Computed values

Y2Cu3GaGe4 [P-4m2], neutral Y-on-Ge antisite (site 2 of 3), 30-atom cell, from the pure elements by r²SCAN => E_form 1.36 eV
tetragonal Pd5AuAs [#123], neutral As monovacancy, 28-atom cell, from the pure elements by HSE06 (remark: doubtful: it includes the strain energy of another functional's geometry) => E_form 3.39 eV
hexagonal YRh3Cu2 [#191], neutral interstitial O, 36-atom cell, from the pure elements by SevenNet-l3i5 (machine-learned potential) => E_form -1.31 eV
Ir5RhAl6 [Cmmm], neutral Rh-on-Ir antisite (site 2 of 3), 36-atom cell, from the pure elements by PET-OMAD-S (machine-learned potential) => E_form -0.36 eV
Cd2OS [P3m1], neutral Cd vacancy (next to 1 O), 36-atom cell, from the pure elements by r²SCAN => E_form 3.76 eV
rhombohedral Ga6AlSb7 [#146], neutral Sb monovacancy (site 3 of 3), 28-atom cell, from the pure elements by LDA (remark: doubtful: it includes the strain energy of another functional's geometry) => E_form 3.41 eV
rhombohedral Mg4Ta3TiN8 [#166], neutral Mg monovacancy (site 1 of 2), 32-atom cell, from the pure elements by r2SCAN+SOC (remark: doubtful: it includes the strain energy of another functional's geometry) => E_form 1.85 eV
rhombohedral Mg2Zn5STe6 [#160], neutral Zn-on-Mg antisite defect (next to 1 S and 3 Te), 42-atom cell, from the pure elements by SevenNet-0+D3(BJ) (machine-learned potential) => E_form 0.93 eV
TiHfCN [Pmm2], neutral Ti-on-Hf antisite (next to 2 C and 4 N), 32-atom cell, from the pure elements by r2SCAN+SOC (remark: doubtful: it includes the strain energy of another functional's geometry) => E_form 0.26 eV
hexagonal Hf5CuSb3 [#193], neutral Hf-on-Cu antisite defect, 36-atom cell, from the pure elements by r2SCAN+D3(BJ)-ATM (remark: doubtful: it includes the strain energy of another functional's geometry) => E_form 2.86 eV
monoclinic Pt5Ag3 [#8], neutral interstitial O, 32-atom cell, Pt-rich by MACE-MPA-0 (machine-learned potential) => E_form 0.81 eV
cubic V6IrAl [#200], neutral interstitial H, 32-atom cell, from the pure elements by MACE-MPA-0 (machine-learned potential) => E_form -0.37 eV
monoclinic Lu4B3C4 [#10], neutral Lu monovacancy (11-fold site), 44-atom cell, from the pure elements by OFR2 (remark: doubtful: it includes the strain energy of another functional's geometry) => E_form 6.14 eV
CaPtGe [P31m], neutral Pt interstitial, 27-atom cell, from the pure elements by PET-OMat-S (machine-learned potential) => E_form 0.99 eV
Mo2CoNi [I4/mmm], neutral Mo-on-Co antisite, 32-atom cell, from the pure elements by HSE06 (remark: doubtful: it includes the strain energy of another functional's geometry) => E_form 0.65 eV
orthorhombic MnCoB2 [#26], neutral Mn monovacancy, 32-atom cell, from the pure elements by r2SCAN+rVV10 (remark: doubtful: it includes the strain energy of another functional's geometry) => E_form 2.38 eV
rhombohedral MgIn2SnO6 [#146], neutral interstitial Xe, 40-atom cell, from the pure elements by r²SCAN => E_form 10.36 eV
tetragonal V7Pd [#139], neutral vanadium monovacancy (next to 4 Pd and 10 V), 32-atom cell, V-rich by HSE06 (remark: doubtful: it includes the strain energy of another functional's geometry) => E_form 2.58 eV
trigonal SrCuO6I [#149], neutral native I interstitial, 27-atom cell, from the pure elements by MACE-MPA-0 (machine-learned potential) => E_form 1.34 eV
tetragonal YCoSi [#129], neutral Si-on-Co antisite defect, 24-atom cell, from the pure elements by HSE06 (remark: doubtful: it includes the strain energy of another functional's geometry) => E_form -0.32 eV
tetragonal Sr2AuSb [#123], neutral Au-on-Sr antisite defect, 32-atom cell, from the pure elements by GGA-PBEsol => E_form 2.33 eV
tetragonal Mg5CuNi2O8 [#123], neutral Ni monovacancy (site 1 of 2), 32-atom cell, from the pure elements by MS1 (remark: doubtful: it includes the strain energy of another functional's geometry) => E_form 1.16 eV
trigonal Ti2AgAl3 [#156], neutral Ti-on-Ag antisite defect, 24-atom cell, from the pure elements by vdW-DF (remark: doubtful: it includes the strain energy of another functional's geometry) => E_form -0.21 eV
ScIn [P4/mmm], neutral Sc vacancy, 32-atom cell, Sc-rich by PET-OMat-S (machine-learned potential) => E_form 1.43 eV
orthorhombic Co2HfCSi [#63], neutral interstitial O, 30-atom cell, from the pure elements by GGA-PBEsol => E_form 0.52 eV
CdZn3Te4 [Pmm2], neutral Te vacancy (next to 2 Cd and 2 Zn), 32-atom cell, from the pure elements by r²SCAN => E_form 2.54 eV
trigonal W3VS4Se4 [#156], neutral S monovacancy (site 2 of 4), 36-atom cell, from the pure elements by r²SCAN (remark: doubtful: it includes the strain energy of another functional's geometry) => E_form 1.60 eV
rhombohedral Cr3GaTiSe8 [#160], neutral Cr monovacancy, 26-atom cell, from the pure elements by r²SCAN => E_form 4.15 eV
tetragonal Sr2Pt4Zn3In [#115], neutral Sr monovacancy, 30-atom cell, from the pure elements by MACE-MPA-0 (machine-learned potential) => E_form 3.38 eV
Nb2WMoSe8 [P1], neutral Se vacancy (site 5 of 8), 24-atom cell, from the pure elements by r2SCAN-L (remark: doubtful: it includes the strain energy of another functional's geometry) => E_form 2.47 eV
orthorhombic RhIn2S4 [#74], neutral In monovacancy (4-fold site), 28-atom cell, from the pure elements by PET-MAD-S 1.6 (machine-learned potential) => E_form 0.43 eV
orthorhombic AuCu [#51], neutral Cu monovacancy, 32-atom cell, Cu-rich by r2SCAN+rVV10 (remark: doubtful: it includes the strain energy of another functional's geometry) => E_form 0.72 eV